A neutral B vacancy defect (site 3 of 4) in GaB4P5 in R3m (supercell of 40 atoms) was studied in HSE06, where its density of states within about 0.4 eV of the Fermi level equals 0.132 states/eV per atom.
Within WC, an Al substitutional on Ga in Ta2MoGa in P4/mmm (1 in every 8 substituted) is found to have a density of states within about 0.4 eV of the Fermi level of 0.604 states/eV per atom.
The (010) face of LaAlO3 (lanthanum aluminate) in C2/c (d_slab = 9.8 Å) was studied in SevenNet-l3i5 (machine-learned potential), where its surface energy equals 1.0 J/m².
Within LDA, O3-cobalt dioxide is found to have a calculated band gap of 0.0 eV.
Within v2-sregTM, a (11-20) film of SrAgCu (about 11 Å thick, with Au for the outermost Ag) is found to have a work function of 3.2 eV.
A vanadium substitutional on Mo in MoCo2Ni in I-4m2 (1 in every 9 substituted) was studied in MGGAC (remark: doubtful), where its density of states within about 0.4 eV of the Fermi level equals 0.658 states/eV per atom, its spin polarisation near the Fermi level equals 9.31 %, its net spin moment of the cell equals 22.61 μB and its largest spin moment on one atom equals 1.600 μB.
The (001) surface of KTcO3 in P21/m (13.0 Å film) was studied in HISS, where its electron affinity equals 2.0 eV.
A Zr substitutional on Hf (15-fold site) in Hf3Se in Cmcm (1 in every 18 substituted) was studied in HSE06, where its density of states within about 0.4 eV of the Fermi level equals 0.450 states/eV per atom.